We ran TM on Mg4Sn3 (Immm) and found that its electronic density of states near the Fermi level (within about 0.4 eV) is 0.415 states/eV per atom.
When neutral H in an interstitial position in L12 uranium trialuminide (periodic cell with 32 atoms) is calculated with DFT-PBEsol, the electronic density of states near the Fermi level (within about 0.4 eV) is 1.355 states/eV per atom, the net spin magnetisation per cell is 0.000 μ_B and the largest atomic spin magnetic moment is 1.878 μ_B.
We ran mBEEF on neutral antisite Al on the Cr sublattice (site 1 of 4) in Zr3Cr8Al (P3m1) (periodic cell with 36 atoms) and found that its electronic density of states near the Fermi level (within about 0.4 eV) is 1.008 states/eV per atom.
We ran DFT-r2SCAN on a neutral Sn vacancy in MgSc2Sn (P4/mmm) (32-atom cell) and found that its electronic density of states near the Fermi level (within about 0.4 eV) is 0.991 states/eV per atom.
When a neutral vacancy on the Zr sublattice (next to 6 Al, 7 Ni and 1 Pd) in Zr2PdNi3Al2 (P3m1) (periodic cell with 32 atoms) is calculated with DFT-PBEsol, the electronic density of states near the Fermi level (within about 0.4 eV) is 0.630 states/eV per atom.
We ran DFT-PBEsol on substitutional Bi on the Te site in a sheet of TaWS3Te (substitution level 1/6) and found that its electronic density of states near the Fermi level (within about 0.4 eV) is 0.455 states/eV per atom.
We ran BEEF-vdW on a neutral vacancy on the In sublattice in Ni8In2Bi (P4/mmm) (periodic cell with 44 atoms) and found that its electronic density of states near the Fermi level (within about 0.4 eV) is 1.043 states/eV per atom, its spin polarisation of the electronic states near the Fermi level is -18.20 %, its net spin magnetisation per cell is 4.368 μ_B and its largest atomic spin magnetic moment is 0.339 μ_B.
We ran r2SCAN+rVV10 on substitutional Re on the Mn site in Y2MnNi4P3 (P-4m2) (substitution level 1/4) and found that its electronic density of states near the Fermi level (within about 0.4 eV) is 0.538 states/eV per atom, its spin polarisation of the electronic states near the Fermi level is 7.65 %, its net spin magnetisation per cell is 12.16 μ_B and its largest atomic spin magnetic moment is 3.671 μ_B.
When a neutral In self-interstitial in RhIn2S4 (Imma) (periodic cell with 28 atoms) is calculated with DFT-PBEsol, the electronic density of states near the Fermi level (within about 0.4 eV) is 0.182 states/eV per atom.
When neutral H in an interstitial position in Co8Pt (I4/mmm) (periodic cell with 27 atoms) is calculated with DFT-PBEsol, the electronic density of states near the Fermi level (within about 0.4 eV) is 1.064 states/eV per atom, the spin polarisation of the electronic states near the Fermi level is -57.19 %, the net spin magnetisation per cell is 40.49 μ_B and the largest atomic spin magnetic moment is 1.749 μ_B.
We ran HISS on a neutral vacancy on the Ag sublattice in Sr3Ag2 (R-3) (periodic cell with 30 atoms) and found that its electronic density of states near the Fermi level (within about 0.4 eV) is 0.636 states/eV per atom.
When niobium trisulphide-I (P-1) is calculated with rVV10, the electronic density of states near the Fermi level (within about 0.4 eV) is 0.181 states/eV per atom.
We ran DFT-r2SCAN on substitutional Pt on the Ni site in ScNi6Si6 (P6/mmm) (doped with 16.7% platinum) and found that its electronic density of states near the Fermi level (within about 0.4 eV) is 0.431 states/eV per atom.
We ran AM05+SOC on substitutional Pt on the Fe site in CsCl-type iron monoaluminide (doped with 25% platinum) (remark: doubtful: the result may owe much to the strain of another method's geometry) and found that its electronic density of states near the Fermi level (within about 0.4 eV) is 0.925 states/eV per atom, its net spin magnetisation per cell is 1.294 μ_B and its largest atomic spin magnetic moment is 0.484 μ_B.
We ran rev-vdW-DF2 on W2V2S5Te3 (P3m1) and found that its electronic density of states near the Fermi level (within about 0.4 eV) is 0.391 states/eV per atom, its spin polarisation of the electronic states near the Fermi level is -19.93 % and its largest atomic spin magnetic moment is 0.751 μ_B.
We ran DFT-HSE06 on a neutral vacancy on the Ag sublattice (site 1 of 3) in Ba2Ag4Zn3Ga (P-4m2) (periodic cell with 30 atoms) and found that its electronic density of states near the Fermi level (within about 0.4 eV) is 0.463 states/eV per atom.